SrLaCl$_3$ in Cmmm
functional: r2SCAN meta-GGA
net magnetization: 0.00 μB/atom

Cs$_2$Pb$_2$O$_3$ in I2$_1$3
functional: r2SCAN meta-GGA
net magnetization: 0.00 μB/atom

LiHfNS in R-3m
functional: r2SCAN meta-GGA
net magnetization: 0.00 μB/atom

NiAs-type MnO in P63/mmc
functional: r2SCAN meta-GGA
net magnetization: 0.00 μB/atom